First-principles data

bare Ge(100), with buckled dimers (p(2×2)), reaction Si3H8 → SiH(SiH3)2* + H*, 1.28 nm² cell, gas at 10 Pa by transition-state theory on HSE06-D3(BJ)//r²SCAN+rVV10 (remark: r2SCAN+rVV10 missed its lab check on sticking probabilities; a lower path may exist) -> lg(r_net / s⁻¹) per site, competing pathways excluded, T = 150 °C 4.0, lg(r_net / s⁻¹) per site, competing pathways excluded, T = 250 °C 3.2, lg(r_net / s⁻¹) per site, competing pathways excluded, T = 350 °C 2.6, lg(r_net / s⁻¹) per site, competing pathways excluded, T = 450 °C 2.0
clean Ru(10-10) surface, reaction Hf(NMe2)4 → Hf(NMe2)3* + NMe2* (Hf(NMe2)4 = tetrakis(dimethylamido)hafnium) at a full inhibitor layer of aniline (bound by aniline → C6H6N* + ½ H2; 3.3 per nm²), 0.92 nm² surface unit cell, gas-phase pressure of 10 Pa by transition-state theory on r²SCAN+rVV10 (remark: not checked against measurements; crowded by its periodic images; r2SCAN+rVV10's magnetism here may be an artefact; the inhibitors move aside, over an unknown barrier; with estimated vibrations) -> log10(ν / s⁻¹) of the reaction out of the adsorbed state at 250 °C 8.4, log10(k/s⁻¹) from the adsorbed state at 250 °C -17.7
clean TiN(100) surface, MoO2Cl2 adsorbed on a full inhibitor layer of methanethiol (bound by MeSH → CH3S* + ½ H2; 6.2 per nm²), less one molecule per cell,, A = 1.78 nm² per cell by r²SCAN+rVV10 (remark: not checked against measurements) -> non-dissociative adsorption energy (negative if bound) -2.34 eV
clean Cu(111) surface, reaction C2H2N3* + H2 → triazole + H* at a full inhibitor layer of 1,2,4-triazole (bound by triazole → C2H2N3* + ½ H2; 5.4 per nm²), A = 1.48 nm² per cell by rev-vdW-DF2//r²SCAN+rVV10 (remark: r2SCAN+rVV10 missed its lab check on layers' densities and losses; a higher saddle may lie on the way; a lower path may exist; an unconfirmed saddle) -> transition-state energy relative to the separated reactants 0.95 eV, largest barrier from a minimum on the path itself 0.68 eV